r2SCAN gives F on As's site in InAl3As4 [P-43m] (an ordered alloy) a distance from the F atom to its nearest neighbour, Al (charge +2) of 1.90 Å, a displacement of the F atom from the lattice site (charge +2) of 0.94 Å, a distance from the F atom to its nearest neighbour, Al (charge 0) of 1.89 Å, a displacement of the F atom from the lattice site (charge 0) of 1.30 Å, a distance from the F atom to its nearest neighbour, Al (charge -1) of 1.82 Å and a displacement of the F atom from the lattice site (charge -1) of 1.42 Å.